Calculated properties

intermediate of the gas-phase reaction Al(CH3CH(CH3)O)(CH3)2 + HOSiH2OSiH2OH → Al(OSiH2OSiH2OH)(CH3CH(CH3)O)(CH3) + CH4, singlet, whose only reacting bonds are the old H-O and the new Al-O and the new H-C; path: direct proton transfer from the second OH; second reactant: a molecular model of a pair of neighbouring silanols; surface modeled: silica; ωB97X-D3(BJ); r(Al–O) for the bond made in the reaction 2.01 Å; bond order (Mayer) of the Al–O bond formed on going from reactants to products 0.50; r(H–C) for the bond made in the reaction 1.10 Å; bond order (Mayer) of the H–C bond formed on going from reactants to products 0.98; r(H–O) for the bond made in the reaction 3.34 Å; bond order (Mayer) of the H–O bond formed on going from reactants to products 0.00